hybrid DFT (HSE06) predicts that interstitial O in amorphous InGaZnO4 of low density (5.24 g/cm³) (at a site where it rests at charge 0 as a peroxide ion, with O bonded to In at 2.14 Å, In at 2.15 Å, and O bonded to Zn at 2.04 Å, In at 2.28 Å) (remark: a learned potential made the glass; not checked against measurements, and a related check on crystals missed; a single hole may be bound too weakly; one site in one model; includes a lasting rearrangement of the glass) has an effective correlation energy U of -0.96 eV. DFT (r2SCAN) predicts that an O vacancy near the nitrided SiO2/4H-SiC interface (polar faces) (defect 1.5 Å deep in amorphous SiO2 from interface no. 2, nitridated SiO2 on the C face of (000-1) 4H-SiC, at a site bound to 2 Si) (remark: one site in one model; the same calculation in HSE06 missed its lab check) has an effective correlation energy U (charge +1) of -0.07 eV. hybrid DFT (HSE06) gives interstitial O in amorphous In-Zn oxide (In:Zn = 1:3) (at a site where it rests at charge 0 as a peroxide ion, with O bonded to Zn at 1.98 Å, In at 2.18 Å, and O bonded to Zn at 1.94 Å, Zn at 2.08 Å, In at 2.27 Å) (remark: a learned potential made the glass; not checked against measurements, and a related check on crystals missed; a single hole may be bound too weakly; one site in one model; includes a lasting rearrangement of the glass) an effective correlation energy U of -0.78 eV. TASK gives a Si dangling bond (backed by three Si, a model of the Pb1 centre) near the interface of structural model 2 of the Si(001)/SiO2 interface (1.1 Å deep in Si, measured from interface 2) (remark: one site in one model; the same calculation in HSE06 failed its lab check) an effective correlation energy U (charge 0) of 1.18 eV.